DFT results

- gas-phase dissociative ionization e⁻ + HfCl(NMe2) → Hf(NMe2) + Cl⁺ + 2 e⁻: CCSD(T)//ωB97X-D3(BJ) (remark: not checked against measurements; the spin-orbit correction may lower a closed shell slightly too much) thermochemical threshold E_th(0 K) 18.18 eV
- gas-phase ion-pair formation e⁻ + Ti(iPr)(OMe)3 → Ti(OMe)3⁺ + iPr⁻ + e⁻: PBE0-D3(BJ)//ωB97X-D3(BJ) (remark: not checked against measurements) thermochemical threshold E_th(0 K) 9.04 eV
- the gas-phase dissociative electron attachment e⁻ + Ru(cod)(CO)3 → Ru(cod)(CO)2⁻ + CO, cod: 1,5-cyclooctadiene: PBE0-D3(BJ)//ωB97X-D3(BJ) (remark: not checked against measurements) thermochemical threshold E_th(0 K) 0.37 eV
- gas-phase dissociative electron attachment e⁻ + SiF(OMe)3 → SiF(OMe)2 + OCH3⁻: PBE0-D3(BJ)//ωB97X-D3(BJ) (remark: not checked against measurements) thermochemical threshold E_th(0 K) 3.65 eV
- the gas-phase ion-pair formation e⁻ + Si(allyl)Cl3 → SiCl3⁻ + allyl⁺ + e⁻: ωB97M-V//ωB97X-D3(BJ) (remark: not checked against measurements) thermochemical threshold E_th(0 K) 8.35 eV
- gas-phase SeH⁺ production via e⁻ + SeH(SH) → SeH⁺ + SH + 2e⁻: ωB97M-V//ωB97X-D3(BJ) (remark: not checked against measurements) thermochemical threshold E_th(0 K) 12.09 eV
- gas-phase dissociative electron attachment e⁻ + Ir(allyl)(CO)3 → Ir(CO)3⁻ + allyl: r2SCAN-D4//ωB97X-D3(BJ) (remark: not checked against measurements) thermochemical threshold E_th(0 K) -0.09 eV
- the gas-phase dissociative ionization e⁻ + BMe3 → BMe2 + CH3⁺ + 2 e⁻: r2SCAN-D4//ωB97X-D3(BJ) (remark: not checked against measurements) thermochemical threshold E_th(0 K) 14.23 eV
- electron-impact cracking of WHCl3 gas to WHCl2⁺ + Cl + 2e⁻: B2GP-PLYP-D3(BJ)//ωB97X-D3(BJ) (remark: not checked against measurements) thermochemical threshold E_th(0 K) 12.39 eV
- gas-phase LaCl2⁺ production via e⁻ + LaCl2(SH) → LaCl2⁺ + SH + 2e⁻: r2SCAN-D4//ωB97X-D3(BJ) (remark: not checked against measurements) thermochemical threshold E_th(0 K) 9.83 eV
- dissociative attachment process e + MgHCl → H + MgCl⁻ in the gas phase: ωB97M-V//ωB97X-D3(BJ) (remark: not checked against measurements) thermochemical threshold E_th(0 K) 1.42 eV
- gas-phase ion-pair formation e⁻ + Mo(NtBu)2(NH2) → Mo(NtBu)2⁺ + NH2⁻ + e⁻: B2GP-PLYP-D3(BJ)//ωB97X-D3(BJ) (remark: not checked against measurements; spin-contaminated) thermochemical threshold E_th(0 K) 9.96 eV